DFT results

| compound | space group | system | theory | lowest Γ-point phonon frequency excluding acoustic modes (imaginary reported as negative) [cm-1] |
|---|---|---|---|---|
| Ruddlesden-Popper Sr2TiO4 | I4/mmm | +1.5% biaxial strain in the (110) plane, other dimensions held | DFT (PBEsol) | 97.94 |
| LaHgBiO | #129 | - | DFT (LDA) | 36.25 |
| LaRu2B2 | I4/mmm | - | DFT (PBEsol) | 46.65 |
| GaAlSSe2 | #9 | -4.5% (001) biaxial strain | DFT (PBEsol) | 59.95 |